Calculated properties

- clean (111) surface of copper, band of the Mo-O stretch of O bonded to Mo (one mode per cell) at the reacting site after the step MoOCl4 → MoOCl3* + Cl*, 0.9 nm² cell: r²SCAN+rVV10 (remark: not checked against measurements; the product may have lower forms) infrared intensity (per cell, field normal to the surface) 34 km/mol
- zinc-blende CdS in F-43m, Re on Cd's site: HSE06 zero phonon line (electron capture at charge +2) 1.09 eV, relaxation energy (electron capture at charge +2) 0.32 eV, mean phonon energy (electron capture at charge +2) 30 meV, lower bound on the Huang Rhys factor (electron capture at charge +2) 10.6, classical barrier to nonradiative capture (electron capture at charge +2) 0.47 eV, emission peak if radiative (electron capture at charge +2) 0.77 eV
- Σ9 (110)/(-7-78)[1-10] asymmetric tilt grain boundary in bcc Ta: LAK + Landauer transport (remark: the same calculation in r2SCAN missed its lab check; may depend on the cell's size) specific resistance 1.29 fΩ m², mean electron reflection probability (incident from the (110) grain) 67.7 %, mean electron reflection probability (incident from the (-7-78) grain) 67.8 %, Landauer conductance per area 0.5257 ×10¹⁵ S/m²
- otherwise clean Si(001)-2×1, band of the bend of SiH bonded to two Si and Sn (the higher in wavenumber of 2 such; one mode per cell) at the reacting site before the step H* + H* → H2(g) (at the two atoms of one dimer (Si-H and Sn-H)), 2.4 nm² cell: r²SCAN+rVV10 harmonic wavenumber 623 cm-1, harmonic wavenumber with D in place of H 464 cm-1
- saddle point for the gas-phase W(OH)2Br3 + H2O → W(OH)3Br2 + HBr protonolysis reaction, doublet path: ωB97X-D3(BJ) H-Br distance (forming bond) 1.56 Å, H-Br Mayer bond order (forming bond) 0.72
- zircon-type hafnium(IV) silicate, fluorine substituting for oxygen neighboring yttrium substituting for hafnium, charge +1, spin 1/2, about Cs symmetry, nucleus: O with 1 Si at 1.60 Å and 2 Hf at 2.14 to 2.30 Å, 2.66 Å from the atom with the most spin, mean of 2 alike: r²SCAN on HSE06 geometries net spin on the atom (in its Voronoi cell) 0.063 electrons
- manganese solute at the Σ9 (221)[1-10] coincidence-site-lattice symmetric tilt boundary in bcc molybdenum, one solute atom per 0.89 nm²: r²SCAN (remark: not checked against measurements) free-surface segregation energy from a substitutional site in bulk Mo (negative if bound) (solute at its most stable site on either fracture surface) -1.11 eV
- fluorinated m-HfO2(-111) slab with F coverage of 18.3 nm⁻², one impact of a neutral 25 eV Cl atom, incident along the normal, aimed at a point 0.1 Å from the highest Hf atom, on a line that passes 0.54 Å from F 1.8 Å above the top and 0.10 Å from Hf at the top, slab at 0 K, at the moment of the greatest force on the projectile: r²SCAN molecular dynamics (remark: one trajectory, not a mean) force on the projectile 26.3 eV/Å, distance from the projectile to the nearest F atom 1.32 Å, depth of the projectile (below the host's highest atom, negative above it) -2.71 Å, kinetic energy of the projectile 12.21 eV
- O vacancy with 2 added H atoms near the amorphous Hf0.5Zr0.5O2/amorphous SiO2 interface, 1.2 Å into the amorphous Hf0.5Zr0.5O2 from interface 1: HISS (remark: one site in one model; the passivant doesn't stay bonded at the defect; a nearby site is lower; a lower state of another sort isn't counted; its depth differs with its charge; the same calculation in HSE06 missed its lab check) transition level above valence band of amorphous Hf0.5Zr0.5O2 (+4/+2) 3.08 eV
- breaking of the silicon–silicon bond in Si(OH)3-Si(OH)3 (a molecular model of silicon) by the HF2⁻ ion in water, 3 further explicit waters, etchant at 1 mol/L, associative path: ωB97M-V/C-PCM//B3LYP-D4 (remark: this method missed its lab check) Gibbs energy of the product complex relative to the separated reactants (25 °C) -149.6 kJ/mol
- amorphous In2O3, O atom (of a hydroxyl; neighbours In at 2.11 Å (which has 6 O), In at 2.24 Å (6 O), In at 2.40 Å (5 O); H at 1.022 Å; 1.02 Å from the defect) at interstitial H (charge -1; as a hydroxyl; nearest metals In at 2.4 Å, In at 2.5 Å, In at 2.7 Å, In at 2.9 Å and In at 2.9 Å): LAK on r²SCAN geometries (remark: such values missed their lab check; a learned potential made the glass; it may ionize in a larger cell; metals trap two of the electrons, and in HSE06 such forms are almost never as stable as charge +1; includes a lasting rearrangement of the glass) quadrupole coupling C_Q of ¹⁷O -4.59 MHz, field-gradient asymmetry η 0.67
- vapor-phase conversion of GeCl4 and BBr3 into GeBrCl3 and BBr2Cl by exchange of ligands: ωB97X-D3(BJ) Ge-Br distance (new bond in the first product) 2.26 Å, Ge-Br Mayer bond order (new bond in the first product) 1.11, Hirshfeld charge on the Ge in the first product 0.40 e, B-Cl distance (new bond in the second product) 1.73 Å, B-Cl Mayer bond order (new bond in the second product) 1.36, Hirshfeld charge on the B in the second product 0.11 e
- amorphous Si3N4 with 4.3 F and 4.3 NH per nm², etch step (*N)3SiF + HF(g) + NH3(g) → (*N)2SiF2 + *NH + NH3(g) (HF breaking the Si-N back bond, with NH3 as the proton's relay), at the Si that starts bonded to F at 1.58, N at 1.73, N at 1.77 and N at 1.80 Å, whose 1.80 Å bond breaks, 1.16 nm² cell: r²SCAN+rVV10 (remark: this method missed its lab check on barriers; a barrierless path may exist; a higher saddle may lie on the way; a lower path may exist; its edge-sharing tetrahedra may be unusually reactive; one patch of a glass that a learned potential made; one site of one small amorphous model; the saddle covers only a later part of the step; the surface is metastable, as it has a lower form) activation barrier (from the start of the path) 2.71 eV, transition-state energy (relative to the separated reactants) 0.68 eV
- amorphous In-Ga-Zn oxide (In:Ga:Zn = 3:1:1), Ga atom (neighbours O at 1.83, 1.84 and 1.86 Å; H at 1.54 Å; nearest metal In at 2.94 Å; 1.54 Å from the defect) at an O vacancy with one H 3.4 Å away (charge -1; as H on metal; the missing O was bonded to 2 In, 1 Ga and 1 Zn; the metals nearest to the vacant site are In at 1.9 Å, In at 1.9 Å, In at 2.5 Å, Zn at 2.5 Å and Ga at 3.3 Å): LAK on r²SCAN geometries (remark: such values missed their lab check; a learned potential made the glass; metals trap two of the electrons, and in HSE06 such forms are almost never as stable as charge +1; the sign means little, as η is near 1) quadrupole coupling C_Q of ⁷¹Ga 18.7 MHz, field-gradient asymmetry η 0.92
- amorphous In-Ga-Zn oxide (In:Ga:Zn = 10:1:1), O atom (bonded to 3 In; 2.36 Å from the defect) at interstitial H (charge -1; as a hydroxyl; nearest metals In at 2.7 Å, In at 2.8 Å, Zn at 2.9 Å, In at 3.2 Å and In at 3.3 Å): r²SCAN (remark: such values missed their lab check; a learned potential made the glass; it may ionize in a larger cell; metals trap two of the electrons, and in HSE06 such forms are almost never as stable as charge +1) quadrupole coupling C_Q of ¹⁷O 4.04 MHz, field-gradient asymmetry η 0.86
- clean Au(100) surface after uptake of 5.9 H atoms/nm², 1.34 nm² cell: RPBE//r²SCAN+rVV10 (remark: r2SCAN+rVV10 missed its lab check on level shifts) work function 4.91 eV, change in work function from the unmodified surface 0.06 eV